{"formula": "SnSb3Te6", "sg": "Cm", "case": "sheet, 1 layer", "xc": "r2SCAN+D3(BJ)", "electron work function [eV]": 4.9}